Hf₂CuGe₄(170) slab [Cmcm]
functional: DFT-r2SCAN
work function: 4.39 eV

BaIn₂Al₂(101) slab [I4/mmm]
functional: DFT-r2SCAN
work function: 2.69 eV

PdAsSe(100) slab [P2₁3]
functional: DFT-r2SCAN
work function: 5.04 eV

ThMn2Co3 [P6/mmm], (20-21) surface
functional: DFT-r2SCAN
work function: 3.62 eV

ZrInAl(116) slab [I4₁/amd]
functional: r2SCAN+rVV10
work function: 4.37 eV

LaSnBi(150) slab [Cmcm]
functional: r2SCAN+rVV10
work function: 3.87 eV

Sc₃AuO(110) slab [Imma]
functional: DFT-r2SCAN
work function: 4.09 eV

Ho₂Ni₂Cd₃(111) slab [Cmmm], without spin polarization
functional: DFT-r2SCAN
work function: 3.72 eV

HfTiN [Cmmm], (310) surface
functional: DFT-r2SCAN
work function: 3.68 eV

Hf₄In₅Al(211) slab [P4/m]
functional: DFT-r2SCAN
work function: 4.22 eV

A15 V₃As(211) slab
functional: DFT-r2SCAN
work function: 3.91 eV

TaNb12Al3 [Pmmm], (112) surface
functional: DFT-r2SCAN
work function: 3.84 eV

MgIrBr6 [C2], (001) surface
functional: DFT-r2SCAN
work function: 6.72 eV

W2Mo3Si3 [Ibam], (031) surface
functional: DFT-r2SCAN
work function: 4.47 eV

D03 TaW₃(211) slab
functional: DFT-r2SCAN
work function: 4.18 eV

NbMo5 [Cmmm], (111) surface
functional: r2SCAN+rVV10
work function: 4.00 eV